1. Y₂RuCo, (110)-oriented film, thickness ~7 Å, Pt replacing the outermost Co atoms: DFT (PBEsol) mean distance to the closest neighbouring atom 2.836 angstrom, thickness t measured between outermost atomic centres 4.885 angstrom, distance from a substituent to the closest unsubstituted atom of the slab 2.844 angstrom